Simulation summary

r²SCAN run on TaRh3, (0001) film, about 11 Å thick, with Ni for the outermost Rh finished: N(E) within ~0.2 eV of EF = 0.835 states/eV per atom
r²SCAN run on NiAu2Zn [P4mm], (110) surface, 4.0 Å film (remark: doubtful) finished: N(E) within ~0.2 eV of EF = 0.561 states/eV per atom
HSE06 run on Zn₂Cu₂MgSr [P-3m1, No. 164], (11-20) facet, 4.3 Å thick film (remark: doubtful) finished: N(E) within ~0.2 eV of EF = 0.505 states/eV per atom
r²SCAN run on Al₅Ni₄Ti [P4/mmm, No. 123], (110) facet, 8.1 Å thick film finished: N(E) within ~0.2 eV of EF = 0.546 states/eV per atom
r2SCAN+SOC run on tetratantalum hafnium pentacarbide [I4/m, No. 87], (001) facet, 8.9 Å thick film (remark: doubtful) finished: N(E) within ~0.2 eV of EF = 0.261 states/eV per atom
GGA-PBEsol run on ZrY₂P₃ [I4/mmm, No. 139] finished: N(E) within ~0.2 eV of EF = 0.260 states/eV per atom, G_Hill = 71.86 GPa, Hill Young's modulus EH = 176.6 GPa, elastic stiffness c11 = 197.1 GPa, elastic stiffness c12 = 97.76 GPa, elastic stiffness c13 = 28.54 GPa
HSE06 run on MnTaGe [P-62m, No. 189], (10-10) facet, 22.2 Å thick film finished: N(E) within ~0.2 eV of EF = 0.290 states/eV per atom, spin polarization near the Fermi level = 26.38 %, largest on-site spin moment = 3.845 Bohr magnetons
GGA-PBEsol run on GdPtP [P-6m2], (11-20) surface, 4.1 Å film finished: N(E) within ~0.2 eV of EF = 0.594 states/eV per atom, spin polarization near the Fermi level = -4.06 %, largest on-site spin moment = 6.920 Bohr magnetons